Simulation summary

[r2SCAN + SOC] Ge₂P₂S₆ (space group Pc), n-type carriers: Seebeck coefficient S at T = 900 K and doping concentration 1e+18 cm⁻³ = -671 μV/K, Seebeck coefficient S at T = 900 K and doping concentration 1e+19 cm⁻³ = -473 μV/K, Seebeck coefficient S at T = 900 K and doping concentration 1e+20 cm⁻³ = -277 μV/K, Seebeck coefficient S at T = 900 K and doping concentration 1e+21 cm⁻³ = -101 μV/K
[HSE06 + SOC] InCuSrS₃ (space group P2₁/m), n-type carriers: Seebeck coefficient S at T = 900 K and doping concentration 1e+18 cm⁻³ = -530 μV/K, Seebeck coefficient S at T = 900 K and doping concentration 1e+19 cm⁻³ = -338 μV/K, Seebeck coefficient S at T = 900 K and doping concentration 1e+20 cm⁻³ = -187 μV/K, Seebeck coefficient S at T = 900 K and doping concentration 1e+21 cm⁻³ = -111 μV/K
[HSE06 + SOC] Hg₃Cs₂S₄ (space group Ibam), n-type carriers: Seebeck coefficient S at T = 900 K and doping concentration 1e+18 cm⁻³ = -488 μV/K, Seebeck coefficient S at T = 900 K and doping concentration 1e+19 cm⁻³ = -293 μV/K, Seebeck coefficient S at T = 900 K and doping concentration 1e+20 cm⁻³ = -123 μV/K
[HSE06 + SOC] Mg₇Si₈O₂₄ (space group C2/m), valence-band holes (remark: The holes are so heavy that they may hop rather than move in bands, which the calculation assumes): Seebeck coefficient S at T = 900 K and doping concentration 1e+18 cm⁻³ = 724 μV/K, Seebeck coefficient S at T = 900 K and doping concentration 1e+19 cm⁻³ = 527 μV/K, Seebeck coefficient S at T = 900 K and doping concentration 1e+20 cm⁻³ = 326 μV/K
[HSE06 + SOC] Y₇LuO₁₂ (space group I2₁2₁2₁), n-type carriers: Seebeck coefficient S at T = 900 K and doping concentration 1e+18 cm⁻³ = -553 μV/K, Seebeck coefficient S at T = 900 K and doping concentration 1e+19 cm⁻³ = -356 μV/K, Seebeck coefficient S at T = 900 K and doping concentration 1e+20 cm⁻³ = -172 μV/K, Seebeck coefficient S at T = 900 K and doping concentration 1e+21 cm⁻³ = -40 μV/K
[r2SCAN + SOC] SnGa₂MgAs₄ (space group I4̄2m), n-type carriers: Seebeck coefficient S at T = 900 K and doping concentration 1e+18 cm⁻³ = -347 μV/K, Seebeck coefficient S at T = 900 K and doping concentration 1e+19 cm⁻³ = -201 μV/K, Seebeck coefficient S at T = 900 K and doping concentration 1e+20 cm⁻³ = -136 μV/K
[r2SCAN + SOC] Al₁₄Ca₁₁O₃₂ (space group C2), n-type carriers: Seebeck coefficient S at T = 900 K and doping concentration 1e+18 cm⁻³ = -559 μV/K, Seebeck coefficient S at T = 900 K and doping concentration 1e+19 cm⁻³ = -362 μV/K, Seebeck coefficient S at T = 900 K and doping concentration 1e+20 cm⁻³ = -176 μV/K
[r2SCAN + SOC] AlNaP₂S₆ (space group Fdd2), n-type carriers: Seebeck coefficient S at T = 900 K and doping concentration 1e+18 cm⁻³ = -659 μV/K, Seebeck coefficient S at T = 900 K and doping concentration 1e+19 cm⁻³ = -461 μV/K, Seebeck coefficient S at T = 900 K and doping concentration 1e+20 cm⁻³ = -264 μV/K, Seebeck coefficient S at T = 900 K and doping concentration 1e+21 cm⁻³ = -79 μV/K
[HSE06 + SOC] AlZnON (space group Pmc2₁), n-type carriers: Seebeck coefficient S at T = 900 K and doping concentration 1e+18 cm⁻³ = -477 μV/K, Seebeck coefficient S at T = 900 K and doping concentration 1e+19 cm⁻³ = -282 μV/K, Seebeck coefficient S at T = 900 K and doping concentration 1e+20 cm⁻³ = -113 μV/K
[r2SCAN + SOC] Y₂Se₃ (space group C2/m), n-type carriers: Seebeck coefficient S at T = 900 K and doping concentration 1e+18 cm⁻³ = -640 μV/K, Seebeck coefficient S at T = 900 K and doping concentration 1e+19 cm⁻³ = -443 μV/K, Seebeck coefficient S at T = 900 K and doping concentration 1e+20 cm⁻³ = -249 μV/K, Seebeck coefficient S at T = 900 K and doping concentration 1e+21 cm⁻³ = -85 μV/K
[HSE06 + SOC] MgCdS2 (space group Cm), holes: Seebeck coefficient S at T = 900 K and doping concentration 1e+18 cm⁻³ = 765 μV/K, Seebeck coefficient S at T = 900 K and doping concentration 1e+19 cm⁻³ = 567 μV/K, Seebeck coefficient S at T = 900 K and doping concentration 1e+20 cm⁻³ = 371 μV/K, Seebeck coefficient S at T = 900 K and doping concentration 1e+21 cm⁻³ = 190 μV/K
[r2SCAN + SOC] ordered CdTe₀.₇₅Se₀.₂₅ (space group Pmm2), n-type carriers: Seebeck coefficient S at T = 900 K and doping concentration 1e+18 cm⁻³ = -340 μV/K, Seebeck coefficient S at T = 900 K and doping concentration 1e+19 cm⁻³ = -166 μV/K
[HSE06 + SOC] SnPdS (space group Pca2₁), valence-band holes: Seebeck coefficient S at T = 900 K and doping concentration 1e+18 cm⁻³ = -81 μV/K, Seebeck coefficient S at T = 900 K and doping concentration 1e+19 cm⁻³ = 5 μV/K, Seebeck coefficient S at T = 900 K and doping concentration 1e+20 cm⁻³ = 266 μV/K, Seebeck coefficient S at T = 900 K and doping concentration 1e+21 cm⁻³ = 124 μV/K
[HSE06 + SOC] NbLi₅O₅ (space group C2/c), n-type carriers: Seebeck coefficient S at T = 900 K and doping concentration 1e+18 cm⁻³ = -670 μV/K, Seebeck coefficient S at T = 900 K and doping concentration 1e+19 cm⁻³ = -473 μV/K, Seebeck coefficient S at T = 900 K and doping concentration 1e+20 cm⁻³ = -282 μV/K, Seebeck coefficient S at T = 900 K and doping concentration 1e+21 cm⁻³ = -134 μV/K
[r2SCAN + SOC] CaSr₂Se₃ (space group P3̄m1), n-type carriers: Seebeck coefficient S at T = 900 K and doping concentration 1e+18 cm⁻³ = -636 μV/K, Seebeck coefficient S at T = 900 K and doping concentration 1e+19 cm⁻³ = -438 μV/K, Seebeck coefficient S at T = 900 K and doping concentration 1e+20 cm⁻³ = -245 μV/K, Seebeck coefficient S at T = 900 K and doping concentration 1e+21 cm⁻³ = -86 μV/K
[r2SCAN + SOC] WGe₂ (space group I4/mmm), n-type carriers (remark: The undoped crystal's own electrons and holes change the coefficient by 10 μV/K or more up to 10²¹ per cm³ at 300 K, up to 10²¹ at 600 K and up to 10²¹ at 900 K, and the second set's often at heavier doping and lower temperature too. Those values hang on the overlap, and on giving electrons and holes the same relaxation time. HSE06 gives these bands no gap): Seebeck coefficient S at T = 900 K and doping concentration 1e+18 cm⁻³ = -18 μV/K, Seebeck coefficient S at T = 900 K and doping concentration 1e+19 cm⁻³ = -18 μV/K, Seebeck coefficient S at T = 900 K and doping concentration 1e+20 cm⁻³ = -20 μV/K, Seebeck coefficient S at T = 900 K and doping concentration 1e+21 cm⁻³ = -35 μV/K